formula; space group; theory; remark; E_f [eV atom⁻¹]
Ca2YAuO6 (calcium yttrium gold oxide); Fm-3m; MACE-MPA-0 (machine-learned potential); -; -2.03
TiMoRu3Ni3; P4mm; r2SCAN meta-GGA; -; -0.18
BaRh3Ge2 (barium rhodium germanide); P6/mmm; HSE06 hybrid DFT; doubtful: it includes the strain energy of another functional's geometry; -0.86
Li2ZrGeN2O2; Pmm2; RPA@r2SCAN; -; -1.56
HfV2C2; R-3m; HSE06 hybrid DFT; -; -0.68
Pb2HgSn2S5 (lead mercury tin sulfide); R-3m; optB86b-vdW; doubtful: it includes the strain energy of another functional's geometry; -0.53
MoSi5C6; P3m1; DFT-LDA; -; -0.08
Sc2PO; R-3m; SCAN; -; -2.31
VTe2; P63mc; r2SCAN+D3(BJ); -; -0.42
LaCuC2 (lanthanum copper carbide); Amm2; BEEF-vdW; doubtful: it includes the strain energy of another functional's geometry; -0.02
CuHgInTe2S; P1; DFT (PBEsol); -; -0.25
Li2TlGaTe4; I-4; SOGGA; doubtful: it includes the strain energy of another functional's geometry; -0.44